PET-MAD-S 1.6 (machine-learned potential) predicts that the (010) surface of Pb3S2Se (Immm) (9.0 Å film) has a surface energy of 0.32 J/m².

SevenNet-l3i5 (machine-learned potential) gives the (001) face of CdAg<sub>2</sub> (Immm, No. 71) (9.0 Å film) a surface energy of 0.82 J/m².

DFT-LDA gives the (100) face of Li<sub>3</sub>PS<sub>4</sub> (I-42m, No. 121) (8.4 Å film) (remark: doubtful: it includes the strain energy of another functional's geometry) a surface energy of 0.66 J/m².

DFT-LDA gives the (010) face of Ge<sub>5</sub>Si<sub>3</sub>C<sub>2</sub> (Cm, No. 8) (7.3 Å film) (remark: doubtful: it includes the strain energy of another functional's geometry) a surface energy of 1.09 J/m².